β-Si3N4(0001) surface with 6.0 Cl atoms and 6.0 NH groups per nm², reaction Mo(CO)6 → Mo(CO)5* + CO, 1.50 nm² surface unit cell, gas-phase pressure of 10 Pa / transition-state theory on ωB97M-V//r2SCAN+rVV10 (remark: r2SCAN+rVV10 missed its lab check on sticking probabilities) / Arrhenius E_a of the reaction from the adsorbed state at 250 °C 1.44 eV / log10 of the first-order rate constant for reaction of the adsorbed species, in s⁻¹, at 250 °C -0.4 / log10(k_−1/s⁻¹) for the reverse step at 250 °C 7.7 / log10 of the reaction probability at 250 °C -13.9
bare Cu(111), reaction [C4H9S]* + Ru(tmm)(CO)3 → [C4H9S]Ru(tmm)(CO)2* + CO (Ru(tmm)(CO)3 = tricarbonyl(trimethylenemethane)ruthenium) at a full inhibitor layer of diethyl sulfide (bound by Et2S → C4H9S* + ½ H2; 2.7 per nm²), 1.48 nm² cell, gas at 10 Pa / transition-state theory on r2SCAN+rVV10 (remark: not checked against measurements; an unconfirmed saddle; with estimated vibrations) / Arrhenius E_a of the reaction from the adsorbed state at 250 °C 1.52 eV / log10 of the forward prefactor in s⁻¹ at 250 °C, with the adsorbed state as the initial state 13.0 / log10 of the first-order rate constant for reaction of the adsorbed species, in s⁻¹, at 250 °C -1.6 / log10(k_−1/s⁻¹) for the reverse step at 250 °C 7.9 / log10 of the reaction probability at 250 °C -16.4
bare (0001) face of ruthenium, reaction HfCp(NMe2)3 → C11H22HfN3* + H* (by C-H scission; HfCp(NMe2)3 = (cyclopentadienyl)tris(dimethylamido)hafnium) at a full inhibitor layer of benzaldehyde (bound by benzaldehyde → C7H5O* + ½ H2; 2.5 per nm²), less one molecule per cell,, 1.57 nm² surface unit cell, gas-phase pressure of 10 Pa / transition-state theory on rev-vdW-DF2//r2SCAN+rVV10 (remark: not checked against measurements; an unconfirmed saddle; with estimated vibrations) / Arrhenius E_a of the reaction from the adsorbed state at 250 °C 0.50 eV / log10 of the first-order rate constant for reaction of the adsorbed species, in s⁻¹, at 250 °C 3.5 / log10(k_−1/s⁻¹) for the reverse step at 250 °C 8.8 / log10 of the reaction probability at 250 °C -7.2
clean TiN(100), reaction [C2H5O]* + MoCl5 → Cl* + [C2H5O]MoCl4 at a full inhibitor layer of ethanol (bound by EtOH → C2H5O* + ½ H2; 6.7 per nm²), 1.78 nm² surface unit cell, gas-phase pressure of 10 Pa / transition-state theory on rev-vdW-DF2//r2SCAN+rVV10 (remark: not checked against measurements; each molecule is taken to wait as the bound ion; from a constrained structure, not a true saddle; the adsorbed precursor is ionized, so this holds only at about one per cell; with estimated vibrations) / Arrhenius E_a of the reaction from the adsorbed state at 400 °C 2.21 eV / log10 of the first-order rate constant for reaction of the adsorbed species, in s⁻¹, at 400 °C -5.7
a-Al2O3 with an OH site density of 7.2 sites/nm², reaction [C6H5S]* + MoO2Cl2 → Cl* + [C6H5S]MoO2Cl at a full inhibitor layer of benzenethiol (bound by PhSH + OH* → C6H5S* + H2O; 2.7 per nm²), less one molecule per cell,, 1.11 nm² surface unit cell, gas-phase pressure of 10 Pa / transition-state theory on ωB97M-V//r2SCAN+rVV10 (remark: not checked against measurements; from a constrained structure, not a true saddle; one patch of a glass that a learned potential made; the slab has a lower form; the true top may be higher; with estimated vibrations) / Arrhenius E_a of the reaction from the adsorbed state at 400 °C 0.78 eV / log10 of the first-order rate constant for reaction of the adsorbed species, in s⁻¹, at 400 °C 7.4 / log10(k_−1/s⁻¹) for the reverse step at 400 °C 9.2 / log10 of the reaction probability at 400 °C -1.5
a-SiO2 with an OH site density of 4.1 sites/nm², reaction O-H* + Mo(NtBu)2(NMe2)2 → O-Mo(NtBu)2(NMe2)* + HNMe2 (Mo(NtBu)2(NMe2)2 = bis(tert-butylimido)bis(dimethylamido)molybdenum) at a full inhibitor layer of trimethoxy(propyl)silane (bound by Si(nPr)(OMe)3 + H* → SiC5H13O2* + CH4O; 2.8 per nm²), less one molecule per cell,, 1.45 nm² surface unit cell, gas-phase pressure of 10 Pa / transition-state theory on rev-vdW-DF2//r2SCAN+rVV10 (remark: not checked against measurements; one patch of a glass that a learned potential made; the slab has a lower form; with estimated vibrations) / Arrhenius E_a of the reaction from the adsorbed state at 250 °C 0.89 eV / log10 of the first-order rate constant for reaction of the adsorbed species, in s⁻¹, at 250 °C 1.3 / log10(k_−1/s⁻¹) for the reverse step at 250 °C 8.7 / k_B T² d ln k_des/dT for the gaseous product at 250 °C 0.86 eV / base-10 logarithm of the product desorption rate constant in s⁻¹ at 250 °C 11.2 / log10 of the reaction probability at 250 °C -11.3
bare (110) face of tungsten, reaction [C2H3O2]* + HfCp2Cl2 → Cl* + [C2H3O2]Hf(C5H5)2Cl* (HfCp2Cl2 = dichlorobis(cyclopentadienyl)hafnium) at a full inhibitor layer of acetic acid (bound by AcOH → C2H3O2* + ½ H2; 7.4 per nm²), less one molecule per cell,, 1.48 nm² surface unit cell, gas-phase pressure of 10 Pa / transition-state theory on optB88-vdW//r2SCAN+rVV10 (remark: not checked against measurements; a structure isn't fully relaxed; an upper limit; from a constrained structure, not a true saddle; the true top may be higher; with estimated vibrations) / Arrhenius E_a of the reaction from the adsorbed state at 250 °C 1.97 eV / log10 of the first-order rate constant for reaction of the adsorbed species, in s⁻¹, at 250 °C -6.9 / log10 of the reaction probability at 250 °C -20.3
bare (110) face of molybdenum, reaction Ru(dmpd)2 → C14H21Ru* + H* (by C-H scission; Ru(dmpd)2 = bis(2,4-dimethylpentadienyl)ruthenium), 1.12 nm² surface unit cell, gas-phase pressure of 10 Pa / transition-state theory on r2SCAN+rVV10 (remark: this method missed its lab check on sticking probabilities; the adsorbed molecule has a nearly broken bond) / Arrhenius E_a of the reaction from the adsorbed state at 250 °C 0.20 eV / log10 of the forward prefactor in s⁻¹ at 250 °C, with the adsorbed state as the initial state 13.3 / log10 of the first-order rate constant for reaction of the adsorbed species, in s⁻¹, at 250 °C 11.3
a-HfO2 with an OH site density of 6.7 sites/nm², reaction C3H9OSi* + H2O → C3H10OSi + OH* at a full inhibitor layer of (diethylamino)trimethylsilane (bound by SiMe3(NEt2) + H* → SiC3H9* + C4H11N; 2.5 per nm²), 1.19 nm² surface unit cell, gas-phase pressure of 10 Pa / transition-state theory on rev-vdW-DF2//r2SCAN+rVV10 (remark: r2SCAN+rVV10 missed its lab check on layers' densities and losses; one patch of a glass that a learned potential made) / Arrhenius E_a of the reaction from the adsorbed state at 250 °C 0.81 eV / log10 of the first-order rate constant for reaction of the adsorbed species, in s⁻¹, at 250 °C 4.2 / log10(k_−1/s⁻¹) for the reverse step at 250 °C 12.5 / log10 of the reaction probability at 250 °C -5.1